Computed values

- Ga8Se5S3 (space group Cm), -3.6% biaxial strain in the (100) plane: r2SCAN+D3(BJ) lattice constant a 32.93 Å, lattice constant b 3.557 Å, lattice constant c 6.154 Å, density 4.914 g/cm³, mean distance to the nearest neighbour 2.349 Å, shortest distance from S to its first shell of neighbours 2.301 Å
- AlB3N3P (space group P3m1), at 0.5 GPa: PBE+D3(BJ) lattice constant a 2.567 Å, lattice constant c 11.52 Å, density 3.343 g/cm³, mean distance to the nearest neighbour 1.675 Å, shortest distance from B to its first shell of neighbours 1.560 Å, longest distance from B to its first shell of neighbours 1.610 Å
- Sn3SiO8 (space group R-3, rhombohedral): DFT (PBEsol) lattice constant a 6.907 Å, lattice constant c 8.818 Å, density 7.003 g/cm³, mean distance to the nearest neighbour 1.905 Å, shortest distance from Si to its first shell of neighbours 1.833 Å, longest distance from Si to its first shell of neighbours 1.833 Å
- Ag2FBr (space group Amm2, orthorhombic), external pressure of 12 GPa: DFT (PBEsol) lattice constant a 3.834 Å, lattice constant c 9.260 Å, density 8.262 g/cm³, mean distance to the nearest neighbour 2.417 Å, shortest distance from F to its first shell of neighbours 2.299 Å, longest distance from F to its first shell of neighbours 2.934 Å
- Al4TeSeS2 (space group P3m1, trigonal), P3m1 ordered phase, 25% dissimilar pairs: PBE+D3(BJ) lattice constant a 3.725 Å, lattice constant c 16.16 Å, density 3.237 g/cm³, mean distance to the nearest neighbour 2.438 Å
- HfZrTiSe6 (space group R3, rhombohedral): PBE+D3(BJ) lattice constant a 6.324 Å, lattice constant c 17.95 Å, density 6.341 g/cm³, mean distance to the nearest neighbour 2.597 Å
- PdPt2Co3O6 (space group C2/m, monoclinic), +1.2% (001) biaxial strain: DFT (PBEsol) lattice constant a 4.924 Å, lattice constant b 8.529 Å, lattice constant c 6.088 Å, density 10.38 g/cm³, mean distance to the nearest neighbour 1.916 Å, shortest distance from Pt to its first shell of neighbours 1.980 Å
- SiGeO4 (space group I41md): DFT (PBEsol) lattice constant a 6.099 Å, lattice constant c 5.568 Å, density 5.283 g/cm³, mean distance to the nearest neighbour 1.788 Å, shortest distance from Ge to its first shell of neighbours 1.869 Å, longest distance from Ge to its first shell of neighbours 1.882 Å
- W7Fe6B8 (space group P2/m, monoclinic): DFT (PBE) lattice constant a 8.909 Å, lattice constant b 3.134 Å, lattice constant c 8.926 Å, β of the conventional cell 119.9 °
- antiperovskite ZnCo3C, ferromagnetically ordered: DFT (PBEsol) lattice constant a 3.696 Å, density 8.362 g/cm³, mean distance to the nearest neighbour 2.001 Å
- PbSi2C2Sn (space group P3m1, trigonal), +1.5% (0001) biaxial strain: rev-vdW-DF2 lattice constant a 3.202 Å, lattice constant c 11.70 Å, density 6.489 g/cm³, mean distance to the nearest neighbour 2.134 Å, shortest distance from Pb to its first shell of neighbours 2.810 Å, longest distance from Pb to its first shell of neighbours 3.202 Å
- TiTaSi4 (space group F222, orthorhombic), uniaxial strain ε = -0.8% along [100]: DFT (PBE) lattice constant a 4.779 Å, lattice constant b 8.345 Å, lattice constant c 8.635 Å, density 6.580 g/cm³, mean distance to the nearest neighbour 2.546 Å, shortest distance from Ta to its first shell of neighbours 2.594 Å